Within r2SCAN+rVV10, a top Ga atom (originally bonded to 3 F and 2 O) carrying 3 hfac (the surface has 3 F fewer) on fluorinated β-Ga2O3(010) with 11.6×10¹⁴ F/cm² (1.37 nm² cell) (remark: a state may be metastable; crowded by its periodic images; the surface is metastable, as it has a lower form) is found to have a Bader charge of the Ga atom of 2.03 e, a sum of the Bader charges of the ligands of -2.00 e, an outward atomic displacement of Ga of 1.59 Å, a length of the shortest bond between Ga and a surface atom of 1.79 Å and a CN of Ga to the surface (remaining bonds, excluding ligands) of 1. Within r2SCAN+rVV10, a top Ga atom (originally bonded to 5 F) carrying 1 OCH3 (the surface has 1 F fewer) on GaF3(01-12) at its fivefold site (2.01 nm² cell) is found to have a Bader charge of the Ga atom of 2.18 e, a sum of the Bader charges of the ligands of -0.58 e, an outward atomic displacement of Ga of 0.00 Å, a length of the shortest bond between Ga and a surface atom of 1.83 Å and a CN of Ga to the surface (remaining bonds, excluding ligands) of 4.